Calculated properties

Q: What does DFT (PBEsol) give for La4GeP2(110) (Cmcm, No. 63) (8.1 Å thin film)?
A: The surface energy is 1.09 J/m2.

Task: estimate the HSE06 hybrid DFT result for Ca3Co4Ga2(010) (C2/m, No. 12) (4.1 Å thin film) (remark: doubtful: it includes the strain energy of another functional's geometry).
Answer: surface energy 0.79 J/m2

Task: estimate the DFT (PBEsol) result for the (11-20) surface of CdZn4Se4Te (R3m) (6.1 Å film).
Answer: surface energy 0.33 J/m2

Task: estimate the HISS+SOC result for Ba3In2As4(110) (C2/m, No. 12) (12.5 Å thin film) (remark: doubtful: it includes the strain energy of another functional's geometry).
Answer: surface energy 0.45 J/m2

Q: What does r2SCAN+SOC give for the (001) surface of LaIr4Ge6 (I-42m) (13.4 Å film)?
A: The surface energy is 1.20 J/m2.

Q: What does r2SCAN+D3(BJ) give for Sc2V2O7(010) (C2/m, No. 12) (13.3 Å thin film)?
A: The surface energy is 1.61 J/m2.

Task: estimate the DFT-LDA result for TiAgIn(11-20) (P63/mmc, No. 194) (4.6 Å thin film) (remark: doubtful: it includes the strain energy of another functional's geometry).
Answer: surface energy 1.28 J/m2

Task: estimate the HISS result for the (110) surface of Ti5Zn4Al (P4/mmm) (7.9 Å film) (remark: doubtful: it includes the strain energy of another functional's geometry).
Answer: surface energy 1.74 J/m2